First-principles data

r2SCAN+D3(BJ) predicts that a neutral native beryllium interstitial in BeBr$_{2}$ (beryllium bromide) [Ibam] (30-atom supercell) has a maximum host-atom displacement Δr$_{max}$ of 1.487 angstrom.
PBEsol gives the wurtzite aluminum phosphide (10-10) surface (film 6.7 angstroms in thickness) an EA of 4.03 eV.